Simulation summary

Crystal	Space group	Case	Theory	Remark	Atomic volume [Å³ per atom]
cubic V2HfSi	Fm-3m	+3% uniaxial strain along [001]	PBEsol	doubtful	14.4
monoclinic ordered GeS0.5Te0.5	Cm	-1% biaxial strain in the (100) plane	PBEsol	-	22.6
Pb2SnTiO6	P4/mmm	-	SevenNet-0+D3(BJ) (machine-learned potential)	-	13.1
monoclinic BiGaO3	C2/m	-	PBE	-	13.8